Simulation summary

| Crystal | Symmetry | Case | Method | Result | observed |
|---|---|---|---|---|---|
| P4Se5S | Cm | - | r2SCAN+D4 | ΔH_f 0.01 eV/atom | - |
| LaYO₃ (lanthanum yttrium oxide) | P2/m, monoclinic | - | SevenNet-l3i5 (machine-learned potential) | volume 15.3 Å³/atom | - |
| Zn (zinc) | Cmcm, orthorhombic | - | PBEsol | lattice parameter a 2.598 Å; unit cell dimension b 4.519 Å; unit cell dimension c 4.846 Å; calculated density 7.631 g/cm3; average nearest-neighbor distance 2.598 Å; Zn–neighbour distance averaged over the 12 closest atoms 2.728 Å | Zn (distorted hcp, P63/mmc): density = 7.14 g/cm³ (298 K) |
| V₂Mn | P3̄m1, trigonal | point defect Ti(Mn), substitution level 1/9 | PBE | N(E) within ~0.4 eV of E_F 0.922 states/eV per atom | - |
| MnBi₂Te₄ | R3̄m, rhombohedral | 2D slab, N = 2 layers | optB88-vdW | IP 5.00 eV | - |
| alpha-quartz beryllium fluoride(0001) surface | - | slab thickness = 10.4 Å | PBE | conduction band minimum below the vacuum level 2.05 eV | - |
| Si₃GeCSn | Cm, monoclinic | - | PET-OMat-S (machine-learned potential) | K_0 83 GPa | - |
| Ti3Sn | Cmcm | (001) surface, 9.5 Å film | LDA (VWN) | N(E) within ~0.2 eV of E_F 1.447 states/eV per atom | - |